Simulation summary

amorphous Ga2O3, Ga atom (bonded to 6 O; 3.90 Å from the defect) at an O vacancy (charge +2; the missing O was bonded to 3 Ga; nearest metals Ga at 2.1 Å, Ga at 2.2 Å, Ga at 3.0 Å, Ga at 3.1 Å and Ga at 3.3 Å)
functional: r2SCAN
remark: such values missed their lab check; a learned potential made the glass
⁷¹Ga NMR quadrupolar coupling parameter C_Q: 9.1 MHz
EFG asymmetry parameter η: 0.63